Task: estimate the PET-MAD-S 1.6 (machine-learned potential) result for CuTi₆Te₂ (space group P6̄2m).
Answer: bulk elastic modulus 122 GPa

Task: estimate the HSE result for AuRu₄Ta (space group F4̄3m) (in the TaFe₄Au lattice).
Answer: bulk elastic modulus 389 GPa

Task: estimate the rVV10 result for Hf₃Se₂Te₄ (space group P3̄m1).
Answer: bulk elastic modulus 31 GPa

Task: estimate the GGA-PBEsol result for HgAs₂ (space group Pna2₁).
Answer: bulk elastic modulus 49 GPa